DFT results

crystal	symmetry	method	calculated bandgap [eV]
TiNbRu$_2$	P4/mmm, no. 123	GGA-PBEsol	0.0
YReB4	Cmmm	r²SCAN	0.0